Task: estimate the r2SCAN ΔSCF result for an O atom (neighbours Zn at 1.91 Å (which has 4 O), Zn at 1.94 Å (4 O), Zn at 1.96 Å (4 O), Ga at 2.05 Å (4 O)) in amorphous Ga-Zn oxide (Ga:Zn = 1:2) (defect-free, quenched sample 7) (remark: not checked against measurements; a learned potential made the glass).
Answer: O 1s XPS binding energy shift vs. the mean over O atoms in the defect-free film 0.33 eV

Task: estimate the r2SCAN ΔSCF result for an O atom (neighbours In at 2.09 Å (which has 5 O), In at 2.12 Å (5 O), In at 2.24 Å (6 O), In at 2.50 Å (5 O); 2.54 Å from the defect) at interstitial H (charge -1; as H on metal; nearest metals In at 1.8 Å, In at 2.2 Å, In at 2.8 Å, In at 3.0 Å and In at 3.3 Å) in a-In-Zn-O (cation ratio In:Zn = 5:1) (remark: not checked against measurements; a learned potential made the glass; the structure isn't a minimum in HSE06; usually not the lowest form at this charge; without the cell's charged background, about 0.2 eV higher per unit of positive charge).
Answer: O 1s XPS binding energy shift vs. the mean over O atoms in the defect-free film -0.23 eV

Q: What does r2SCAN ΔSCF on r2SCAN+rVV10 geometries give for an O atom (bonded to C and Si, and to Si of the surface) of intact adsorbed Si(OEt)4 on dehydrated a-SiO<sub>2</sub> (strained, exposed Si sites, 1.4 free OH nm⁻²) (coverage 0.69 × 10¹⁴ cm⁻²) (remark: not checked against measurements; one small patch, and a learned potential made the glass; the surface is metastable, as it has a lower form; at best metastable, as a reacted form is lower)?
A: The O 1s core-level shift relative to O bonded to C and Si in gas-phase TEOS is 2.28 eV, the initial-state part of the O 1s shift (relative to O bonded to C and Si in gaseous Si(OEt)4) is 3.27 eV and the final-state (screening) part of the O 1s shift (relative to O bonded to C and Si in gaseous Si(OEt)4) is -0.99 eV.

Task: estimate the HSE06 ΔSCF result for an O atom (bonded to 1 Sn at 2.07 Å and 3 In at 2.11 to 2.35 Å; bonded to the added Sn; 3.3 Å into the amorphous InGaZnO4 from the interface) at Sn on Ga's site (charge +1; 3.3 Å into the amorphous InGaZnO4 from the interface) in a stack of amorphous HfO<sub>2</sub> film on amorphous InGaZnO<sub>4</sub> (remark: atoms' shifts narrowly missed their lab check; one small model of the interface; includes a wider rearrangement of the stack).
Answer: O 1s CLS vs. the same atom with the defect absent 0.40 eV

Task: estimate the PBEsol ΔSCF on HSE06 geometries result for an O atom (bonded to 2 Si at 1.63 to 1.66 Å with an angle of 137°; 3.3 Å from the defect's centre; 0.8 Å into the amorphous SiO2 from the interface) at interstitial H (charge 0; spin moment 1 μB; 2.0 Å into the amorphous SiO2 from the interface) in a stack of (111)Si/SiO<sub>2</sub> structure (remark: atoms' shifts narrowly missed their lab check; one small model of the interface; the mean of any spin-split line; a bond of the stack has broken).
Answer: O 1s CLS vs. the same atom with the defect absent 0.01 eV

Q: What does r2SCAN ΔSCF give for an O atom (neighbours Zn at 1.97 Å (which has 4 O), In at 2.11 Å (5 O), In at 2.18 Å (6 O), In at 2.61 Å (4 O); 2.88 Å from the defect) at an O vacancy with one H 2.0 Å away (charge -1; as H on metal; the missing O was bonded to 1 In and 3 Zn; the metals nearest to the vacant site are In at 1.6 Å, Zn at 1.9 Å, Zn at 2.1 Å, Zn at 2.6 Å and Zn at 3.3 Å) in a-In-Zn-O (cation ratio In:Zn = 1:1) (remark: not checked against measurements; a learned potential made the glass; it may ionize in a larger cell; metals trap two of the electrons, and in HSE06 such forms are almost never as stable as charge +1; without the cell's charged background, about 0.2 eV higher per unit of positive charge)?
A: The O 1s XPS binding energy shift vs. the mean over O atoms in the defect-free film is -0.20 eV.

Task: estimate the PBEsol ΔSCF on HSE06 geometries result for an O atom (bonded to 3 Hf at 2.02 to 2.35 Å; 1.8 Å from the defect's centre; 4.9 Å into the amorphous HfO2 from the SiO2/HfO2 interface nearest the channel's lower face) at an O vacancy (charge +2; 4.5 Å into the amorphous HfO2 from the SiO2/HfO2 interface nearest the channel's upper face) in a stack of HfO<sub>2</sub>/SiO<sub>2</sub>/Si(001) (remark: atoms' shifts narrowly missed their lab check; one small model of the interface; includes a wider rearrangement of the stack; a final state kept from drawing electrons into an empty level; without the defect, a final state kept from drawing electrons into an empty level).
Answer: O 1s CLS vs. the same atom with the defect absent 0.07 eV, initial-state contribution to the O 1s core-level shift relative to the same atom without the defect 0.02 eV and O 1s chemical shift due to final-state effects, relative to the same atom in the defect-free system 0.05 eV

Q: What does HSE06 ΔSCF give for an O atom (bonded to 3 Ga at 1.86 to 2.05 Å; 2.1 Å from the defect's centre; 1.6 Å into the β-Ga2O3 from the interface) at an O vacancy (charge +2; 3.1 Å into the β-Ga2O3 from the interface) in a stack of amorphous Al<sub>2</sub>O<sub>3</sub> on (-201) β-Ga<sub>2</sub>O<sub>3</sub> (remark: atoms' shifts narrowly missed their lab check; one small model of the interface; the glass has partly ordered)?
A: The core-level O 1s binding-energy shift relative to the mean line inside the β-Ga<sub>2</sub>O<sub>3</sub> without the defect is 0.75 eV.

Task: estimate the PBEsol ΔSCF on r2SCAN geometries result for an O atom (bonded to 1 Si at 1.86 Å and 3 W at 2.09 to 2.31 Å; bonded to the added Si; 1.4 Å outside the electrode's outer plane) at Si on Hf's site (2.8 Å into the monoclinic HfO2(010) from the electrode's outer plane) in a stack of W(110)-electrode/monoclinic HfO<sub>2</sub>(010)/W(110)-electrode structure (remark: atoms' shifts narrowly missed their lab check; one small model of the interface; includes a wider rearrangement of the stack; atoms move off their sites; the shift's zero is unsure by a few tenths of an eV).
Answer: O 1s core-level binding-energy shift ΔE<sub>B</sub> from the mean peak position 3 to 5.5 Å from the metal in monoclinic HfO<sub>2</sub>(010) with the defect absent 0.36 eV, initial-state O 1s binding-energy shift with respect to the mean peak position 3–5.5 Å from the metal in monoclinic HfO<sub>2</sub>(010) without the defect 1.12 eV and final-state term of ΔE<sub>B</sub>(O 1s) relative to the mean E<sub>B</sub> at 3–5.5 Å from the metal in defect-free monoclinic HfO<sub>2</sub>(010) -0.76 eV